compound & symmetry & system & functional & remark & result \\
\hline
the gas-phase reaction TiI4 + H2O → TiI3(OH) + HI & - & - & r2SCAN-D4//PBE0-D3(BJ) & not checked against measurements & molar enthalpy of reaction, Δ_rH_m, at 298 K 3.9 kJ/mol \\
Al-for-Ni substitution at the coincidence-site-lattice interface of NiAl(110) with O-terminated α-quartz SiO$_2$(0001) & - & SiO$_2$ strained 2.9% and 0.8% to fit a 15:8 surface-cell match at 30°, antisite density one per 1.74 nm² & r²SCAN & not checked against measurements; an idealized interface, with no sites tried inside the SiO2; the partner has distorted & minimum segregation energy over all sites, relative to a substitutional site in bulk NiAl (negative if bound) -2.65 eV \\
a-Si$_3$N$_4$ with 4.3 NH$_2$/nm² and 4.3 NH/nm² & - & reaction CF3COOH → O2CCF3* + H* (opening one of the surface's Si-N bonds), in-plane cell area 1.16 nm², pressure of the gas 10 Pa & transition-state theory on optB88-vdW//r2SCAN+rVV10 & r2SCAN+rVV10 missed its lab check on sticking probabilities; its edge-sharing tetrahedra may be unusually reactive; one patch of a glass that a learned potential made; the slab has a lower form; with estimated vibrations & Arrhenius activation energy of the reaction from the adsorbed state at 250 °C 0.08 eV; log10[k(250 °C)/s⁻¹] for the adsorbed precursor state reacting 11.8; base-10 logarithm of the reverse rate coefficient in s⁻¹ at 250 °C 7.1; log10(r$_{fwd}$ / s⁻¹) per site at 250 °C, reverse reaction neglected 4.3 \\
bare Rh(111) & - & N atom (in C2H6N; bonded to 2 C, and to 2 Rh of the surface) of reacted Ta(NMe2)5 (split into C8H24N4Ta (on Rh) and C2H6N (on Rh)), coverage 1.01 per nm² & r2SCAN+rVV10 & other products may be lower & smallest bonded N–C distance 1.46 Å; length of the longest nitrogen–carbon bond 1.47 Å; min. N-Rh bond length (to surface) 2.07 Å; max. N-Rh bond length (adsorbate-substrate) 2.15 Å; height h above the top non-H atom of the adsorbate-free slab 1.8 Å \\
rutile TiO$_2$/SnO$_2$ (110) superlattice & - & space group Pm, 1 then 3 cation planes repeated, no applied stress & HSE06 on r2SCAN+rVV10 geometries & not checked against measurements & computed band-gap energy 3.31 eV \\
parallel bilayer of GaS on H-MoTe2 in AbA BccB stacking & - & sites labeled bottom to top, uppercase for anions and lowercase for cations, strained to the same lattice parameter & optB86b-vdW & not checked against measurements & computed band-gap energy 1.08 eV \\
decomposition of chemisorbed or physisorbed AlHI to surface-bound AlH and I on Al/Rh-terminated RhAl(110) & - & - & harmonic transition-state theory on optB88-vdW//rev-vdW-DF2 & the same calculation in rev-vdW-DF2 missed its lab check on barriers & log10 of the reverse rate coefficient in s⁻¹ per surface site at 300 °C, for unit coverages of the reacting species 6.8 \\
wurtzite Al$_{0.75}$Sc$_{0.25}$N with oxygen substituted on 6.25% of anion sites and a compensating cation-vacancy concentration of 2.08% of cation sites & - & stress-free, Al$_{35}$Sc$_{12}$N$_{45}$O$_3$ SQS supercell, one configuration & HSE06 on r2SCAN+rVV10 geometries & this method missed its lab check & computed band-gap energy (counting any defect levels) 4.62 eV \\
2H-MoSe$_2$:V (P63/mmc, [V] = 3.2×10²⁰ cm⁻³, 2% of Mo sites) & - & layered crystal in bulk form, neutral dopant superlattice, r2SCAN+rVV10 cell parameters of the undoped host, SOC excluded & r2SCAN on r2SCAN+rVV10 geometries & not checked against measurements & energy of the conduction valley at 0.25 of the way from K to H relative to the band edge (undoped host) 0.179 eV; change on doping in the energy of the conduction valley at 0.25 of the way from K to H relative to the band edge -0.011 eV; depth of the valence valley at K below the valence band edge (undoped host) 0.323 eV; change on doping in the depth of the valence valley at K below the valence band edge -0.041 eV \\
4H-SiC & P63mc & interstitial C next to interstitial O, 4H polytype, charge +1, Cs symmetry & PBEsol at r2SCAN's lattice & - & average distance between the defect C atom and 2 neighboring C atoms 1.450 Å; O–C bond length at the defect 1.458 Å \\
underdense amorphous InGaZnO$_4$ of density 4.75 g/cm³ & - & Zn atom (bonded to 4 O; 2.89 Å from the defect) at interstitial H (charge -1; as a hydroxyl; nearest metals Zn at 2.3 Å, In at 2.6 Å, In at 2.7 Å, In at 2.8 Å and Ga at 2.9 Å) & r²SCAN & not checked against measurements; a learned potential made the glass; metals trap two of the electrons, and in HSE06 such forms are almost never as stable as charge +1; includes a lasting rearrangement of the glass; without the cell's charged background, about 0.2 eV higher per unit of positive charge; with the core hole its sign may differ & Zn 1s BE shift (initial state only) vs. mean Zn BE of the defect-free film -0.15 eV; initial-state Zn 1s core-level binding energy shift relative to the same atom in the defect-free structure 0.09 eV \\
rutile MgF2 & P42/mnm & Cl on F's site & HSE06 & - & 0–0 transition energy for electron capture starting from charge state +1 8.01 eV; relaxation energy E$_{rel}$ (electron capture, initial charge +1) 1.44 eV; average phonon energy ⟨ħω⟩ for electron trapping at a defect of charge +1 57 meV; lower limit on the Huang–Rhys factor for electron capture by a center of charge +1 25.5; classical ΔE$_b$ for nonradiative electron capture at charge +1 7.48 eV; luminescence band maximum for radiative capture of an electron by the defect with charge +1 6.57 eV \\